Simulation summary

Formula & Space group & System & Functional & Remark & ⁶⁷Zn isotropic hyperfine interaction A_iso [MHz] & ⁶⁷Zn dipolar hyperfine coupling T (A∥ = a_iso + 2T) [MHz] \\
\hline
wurtzite ZnO & P63mc & Pd on Zn's site, charge +2, spin 1, about C3v symmetry, nucleus: Zn with 4 O at 1.94 to 2.01 Å, 3.37 Å from the atom with the most spin, mean of 6 alike & HSE06 hybrid DFT & the isotropic part lacks core polarization & -3.51 & 0.71 \\